According to DFT (r2SCAN), K2CuPdF6 (space group I4/mmm) has an electron mass m* in the basal (ab) plane of 1.7 m_0 and a conduction-band effective mass along c of 15 m_0. At the r2SCAN+U+rVV10 level, Cs2PbCoBr6 (space group C2/m) shows a valence-band separation Ev1 − Ev2 within the VBM spin channel of 0.08 eV. According to DFT (r2SCAN), Ir2ZrGa (space group I4/mmm) has a mean Ir Bader volume of 19.9 Å3, a mean Zr Bader volume of 11.5 Å3 and a mean Ga Bader volume of 12.0 Å3. According to DFT (r2SCAN), La2Rh4ZnSn3 (space group P-4m2) (remark: metallic, and in good metals electrons carry most of the heat) has a B/G ratio of 5.67, a longitudinal speed of sound of 4.08 km s⁻¹, a transverse elastic wave velocity vt of 1.54 km s⁻¹, an average sound velocity of 1.75 km s⁻¹, a θ_Debye of 189 K and a κL,min of 0.52 W/m-K. According to DFT (r2SCAN), La2Ni2Ga3Sn (space group Cmmm) has a colour parameter L* of 74, an a* coordinate in CIELAB color space of 0.00, a b* value of 4 and a CIELAB chroma of 4. According to r2SCAN+rVV10, SrHfS3 (space group R-3) has a ΔEf of -2.06 eV/atom. At the DFT (r2SCAN) level, TlAgMg2F6 (space group Fm-3m) shows a computed bandgap energy of 3.11 eV. According to r2SCAN shifted to the HSE06 gap, LiRaPO4 (space group P31c) has a static refractive index n(0) of 1.65, an ion-clamped dielectric constant of 2.71, a n at 589 nm of 1.66, an optical anisotropy Δn in the long-wavelength limit of 0.006, a Δn(589 nm) of 0.007 and an Abbe number (νd) of 73. At the DFT (r2SCAN) level, TiRhIn5 (space group P4/mmm) shows a ΔEf of -0.27 eV/atom. At the r2SCAN+rVV10 level, RbLiThSe3 (space group Cmcm) shows an energy above hull (E_hull) of 0.0 meV atom⁻¹, a crystal binding energy relative to isolated atoms of 4.62 eV/atom, a ρ_calc of 5.29 g cm⁻³ and an E_form (SOC) of -1.803 eV/atom. According to DFT (r2SCAN), UCuP2 (space group I4/mmm) has a μ_U of 2.07 μ_B. At the DFT (r2SCAN) level, Sr2Ca6RhAg (space group Fm-3m) shows a R at λ = 450 nm of 50 %, a R at λ = 550 nm of 59 %, a R at λ = 633 nm of 59 % and a R at λ = 650 nm of 61 %.